Calculated properties

r²SCAN predicts that hexagonal RuWP2 (space group P6_3/mmc) has a volume of 14.3 Å³ per atom. HSE06 gives ZrNbGe2Sb2 (space group P4mm) (-3% biaxial strain in the (001) plane, other dimensions held) (remark: without LO-TO splitting) a highest zone-center phonon of 268 cm⁻¹.